DFT results

| Crystal | System | Theory | Remark | Distance covered in the barrier-crossing hop [Å] | Maximum displacement of any glass atom between the initial and final states of the hop [Å] | E_m of that single hop from its higher-energy site (coarser settings) [eV] | E_m of that single hop from its lower-energy site (coarser settings) [eV] |
|---|---|---|---|---|---|---|---|
| a-SiO2 with OH:Si = 1:6 (Si36O75H6 cell) | one H2 molecule, bottleneck of the migration path in one cell (ring of 9 Si, 9 O), centred 1.75 Å from the nearest unperturbed host atom, with a shortest contact of 2.06 Å between H and H | r2SCAN+rVV10 | the glass is a bond-switching model | 5.0 | 0.1 | 0.27 | 0.42 |
| amorphous SiCN:H dielectric whose H atomic fraction is 39% (represented by Si36N22C28H54) | one He atom, in the limiting constriction of one cell, whose centre lies 1.96 Å from the nearest atom of the undistorted network, shortest contact 2.09 Å for He···H | r2SCAN+rVV10 | the glass is a bond-switching model | 5.0 | 0.1 | 0.10 | 0.11 |
| SiOₓ (amorphous, x = 1.75, cell formula Si40O70) | one H2 molecule, passing through a ring of 8 Si and 7 O at one periodic cell's bottleneck, centred 2.19 Å from the nearest atom of the undisturbed structure, closest contact 2.22 Å between H of the gas and O of the glass | r2SCAN+rVV10 | the glass is a bond-switching model | 6.7 | 0.1 | 0.39 | 0.52 |
| densified glassy SiO2 | one H2 molecule, passing through a ring of 10 Si and 10 O at one periodic cell's bottleneck, centred 1.84 Å from the nearest atom of the undisturbed structure, closest contact 2.16 Å between H of the gas and O of the glass | r2SCAN+rVV10 | the glass is a bond-switching model | 6.3 | 0.2 | 0.33 | 0.81 |